Simulation summary

PBEsol predicts that Li5NaS3 [Imm2, #44] has an average distance d_avg from Na to the 4 nearest atoms of 2.632 Å.